Simulation summary

Calculations on an I atom (bonded to Hf, and to Ta of the surface; one of 4 alike) of intact adsorbed HfI4 on TaN(100) (cubic, clean, distorted) (coverage 0.65 per nm²) with PBEsol ΔSCF on r²SCAN+rVV10 geometries (remark: its lab check passed, but had no case like this; the thin slab distorts; the surface is metastable, as it has a lower form; the slab is probably too thin, so it may be 0.4 eV off) yield an I 3d5/2 BE (vs. EF, one-point calibration to experiment) of 620.41 eV.
With HSE06, we obtain for a substitutional Pt atom adjacent to a Na interstitial defect in diamond cubic Si (No. 227) (charge 0, spin 1/2, about C1 symmetry, nucleus: Si with 4 Si at 2.33 to 2.36 Å, 3.96 Å from the atom with the most spin) (remark: the ground state is unsure) a Voronoi spin population of the atom of 0.034 electrons, an atomic s spin population ρs (PAW sphere) of 0.002 electrons, a p contribution to the site's PAW-sphere spin magnetisation of 0.010 electrons and a d-projected spin magnetization within the atom's PAW sphere of 0.002 electrons.